r²SCAN gives a Zr_{Cr} center in C15 NbCr₂ (Fd-3m) (1 out of 16) a substitutional energy of 1.13 eV.

r²SCAN predicts that a Pb_{Sn} center (site 1 of 2) in Pd₁₂AgSn₃ (P4/mmm) (1 out of 6) has a substitutional energy of 0.75 eV.